First-principles data

bare Rh(111), gain peak (mostly the C-H stretch of CH3 bonded to two Rh; the higher in wavenumber of 2 such) in the infrared difference spectrum (after less before, reacting groups only, field normal to the surface, 20 cm-1 line width) of the step AlMe3 → AlMe2* + Me*, 1.0 nm² cell
functional: r2SCAN+rVV10
remark: not checked against measurements; the product may have lower forms
IR intensity gained per cell (single-line equivalent at equal height): 4.0 km/mol

otherwise H-terminated Si(001)-2×1, gain peak (mostly the antisymmetric stretch of H bonded to B and Si) in the infrared difference spectrum (after less before, reacting groups only, field normal to the surface, 20 cm-1 line width) of the step B2H6(g) → BH3* + BH3(g) (at the two atoms of one dimer (bare Si and bare Ge)), 2.4 nm² cell
functional: r2SCAN+rVV10
remark: not checked against measurements; the product may have lower forms
IR intensity gained per cell (single-line equivalent at equal height): 3.4 km/mol

Ge(100)-(2×1), with one H on each dimer atom, gain peak (mostly the antisymmetric C-H stretch of CH3 bonded to N; the higher in wavenumber of 2 such) in the infrared difference spectrum (after less before, reacting groups only, field normal to the surface, 20 cm-1 line width) of the step Ge-H* + Hf(NMe2)4 → Ge-Hf(NMe2)3* + HNMe2, 1.3 nm² cell
functional: r2SCAN+rVV10
remark: not checked against measurements; the product may have lower forms
IR intensity gained per cell (single-line equivalent at equal height): 4.9 km/mol